DFT results

When Li2CdPb (space group F-43m) is calculated with PBE+D3(BJ) (remark: doubtful), the avg. Fermi velocity vF is 7.401 10⁵ m/s. When Pd3Ni (space group #221) (in the Al3Ni lattice) is calculated with DFT-PBE (remark: doubtful), the avg. Fermi velocity vF is 2.547 10⁵ m/s. When CsCl-type AgLi (space group #221) is calculated with PW91 (remark: doubtful), the avg. Fermi velocity vF is 8.984 10⁵ m/s. When NbVCB (space group #160) (in the VNbCN lattice) is calculated with DFT (r2SCAN), the avg. Fermi velocity vF is 4.039 10⁵ m/s.